Calculated properties

Boltzmann transport at a constant relaxation time (r2SCAN's bands fitted to HSE06's, with spin-orbit coupling) run on tetragonal Cu2ZnSiTe4 [I-4], temperature: 600, bands: hse06, doping: 19 finished: Seebeck coefficient at 600 K and a hole concentration of 10¹⁹ cm⁻³ in the constant relaxation time approximation = 347 uV/K, hole inertial (conductivity) effective mass at 600 K for p = 10¹⁹ cm⁻³ = 0.49 m₀, Nv*K* (p-type, 10¹⁹ cm⁻³, 600 K) = 1.8, p-type PF_max (600 K, τ = 10 fs) = 17.1 μW/(cm K²), maximum p-type power factor along the best axis at 600 K (τ = 10 fs) = 17.3 μW/(cm K²), best-to-worst-axis S²σ ratio at 600 K, at the hole concentration that maximizes the best-axis S²σ = 1.0
Boltzmann transport at a constant relaxation time (r2SCAN's bands fitted to HSE06's, with spin-orbit coupling) run on tetragonal CdZnGe2P4 [I-4], temperature: 600, bands: hse06, doping: 19 finished: Seebeck coefficient at 600 K and a hole concentration of 10¹⁹ cm⁻³ in the constant relaxation time approximation = 421 uV/K, hole inertial (conductivity) effective mass at 600 K for p = 10¹⁹ cm⁻³ = 0.51 m₀, Nv*K* (p-type, 10¹⁹ cm⁻³, 600 K) = 4.1, p-type PF_max (600 K, τ = 10 fs) = 41.9 μW/(cm K²), maximum p-type power factor along the best axis at 600 K (τ = 10 fs) = 44.2 μW/(cm K²), best-to-worst-axis S²σ ratio at 600 K, at the hole concentration that maximizes the best-axis S²σ = 1.1
Boltzmann transport at a constant relaxation time (r2SCAN's bands fitted to HSE06's, with spin-orbit coupling) run on triclinic barium vanadium nitride (Ba4VN4) [P-1], temperature: 600, bands: hse06, doping: 19 finished: Seebeck coefficient at 600 K and a hole concentration of 10¹⁹ cm⁻³ in the constant relaxation time approximation = 336 uV/K, hole inertial (conductivity) effective mass at 600 K for p = 10¹⁹ cm⁻³ = 1.40 m₀, Nv*K* (p-type, 10¹⁹ cm⁻³, 600 K) = 1.4, p-type PF_max (600 K, τ = 10 fs) = 15.6 μW/(cm K²), maximum p-type power factor along the best axis at 600 K (τ = 10 fs) = 35.2 μW/(cm K²), best-to-worst-axis S²σ ratio at 600 K, at the hole concentration that maximizes the best-axis S²σ = 16.0
Boltzmann transport at a constant relaxation time (r2SCAN's bands fitted to HSE06's, with spin-orbit coupling) run on AgMgGaTe3 [Cm], temperature: 600, bands: hse06, doping: 19 finished: Seebeck coefficient at 600 K and a hole concentration of 10¹⁹ cm⁻³ in the constant relaxation time approximation = 387 uV/K, hole inertial (conductivity) effective mass at 600 K for p = 10¹⁹ cm⁻³ = 0.53 m₀, Nv*K* (p-type, 10¹⁹ cm⁻³, 600 K) = 2.6, p-type PF_max (600 K, τ = 10 fs) = 20.7 μW/(cm K²), maximum p-type power factor along the best axis at 600 K (τ = 10 fs) = 52.3 μW/(cm K²), best-to-worst-axis S²σ ratio at 600 K, at the hole concentration that maximizes the best-axis S²σ = 72.0
Boltzmann transport at a constant relaxation time (r2SCAN's bands fitted to HSE06's, with spin-orbit coupling) run on hexagonal potassium tin antimonide (KSnSb) [P63mc], temperature: 600, bands: hse06, doping: 19 finished: Seebeck coefficient at 600 K and a hole concentration of 10¹⁹ cm⁻³ in the constant relaxation time approximation = 279 uV/K, hole inertial (conductivity) effective mass at 600 K for p = 10¹⁹ cm⁻³ = 0.36 m₀, Nv*K* (p-type, 10¹⁹ cm⁻³, 600 K) = 1.3, p-type PF_max (600 K, τ = 10 fs) = 10.1 μW/(cm K²), maximum p-type power factor along the best axis at 600 K (τ = 10 fs) = 21.4 μW/(cm K²), best-to-worst-axis S²σ ratio at 600 K, at the hole concentration that maximizes the best-axis S²σ = 4.8
Boltzmann transport at a constant relaxation time (r2SCAN's bands fitted to HSE06's, with spin-orbit coupling) run on cubic GeSi7 [P-43m], temperature: 600, bands: hse06, doping: 19 finished: Seebeck coefficient at 600 K and a hole concentration of 10¹⁹ cm⁻³ in the constant relaxation time approximation = 396 uV/K, hole inertial (conductivity) effective mass at 600 K for p = 10¹⁹ cm⁻³ = 0.36 m₀, Nv*K* (p-type, 10¹⁹ cm⁻³, 600 K) = 5.2, p-type PF_max (600 K, τ = 10 fs) = 40.9 μW/(cm K²), maximum p-type power factor along the best axis at 600 K (τ = 10 fs) = 40.9 μW/(cm K²), best-to-worst-axis S²σ ratio at 600 K, at the hole concentration that maximizes the best-axis S²σ = 1.0
Boltzmann transport at a constant relaxation time (r2SCAN's bands fitted to HSE06's, with spin-orbit coupling) run on monoclinic As2TeSe2 [C2/m], temperature: 600, bands: hse06, doping: 19 finished: Seebeck coefficient at 600 K and a hole concentration of 10¹⁹ cm⁻³ in the constant relaxation time approximation = 431 uV/K, hole inertial (conductivity) effective mass at 600 K for p = 10¹⁹ cm⁻³ = 0.85 m₀, Nv*K* (p-type, 10¹⁹ cm⁻³, 600 K) = 2.2, p-type PF_max (600 K, τ = 10 fs) = 23.9 μW/(cm K²), maximum p-type power factor along the best axis at 600 K (τ = 10 fs) = 27.7 μW/(cm K²), best-to-worst-axis S²σ ratio at 600 K, at the hole concentration that maximizes the best-axis S²σ = 1.8
Boltzmann transport at a constant relaxation time (r2SCAN's bands fitted to HSE06's, with spin-orbit coupling) run on monoclinic AgGaTeSe [Cc], temperature: 600, bands: hse06, doping: 19 finished: Seebeck coefficient at 600 K and a hole concentration of 10¹⁹ cm⁻³ in the constant relaxation time approximation = 334 uV/K, hole inertial (conductivity) effective mass at 600 K for p = 10¹⁹ cm⁻³ = 0.57 m₀, Nv*K* (p-type, 10¹⁹ cm⁻³, 600 K) = 1.3, p-type PF_max (600 K, τ = 10 fs) = 20.8 μW/(cm K²), maximum p-type power factor along the best axis at 600 K (τ = 10 fs) = 32.4 μW/(cm K²), best-to-worst-axis S²σ ratio at 600 K, at the hole concentration that maximizes the best-axis S²σ = 2.4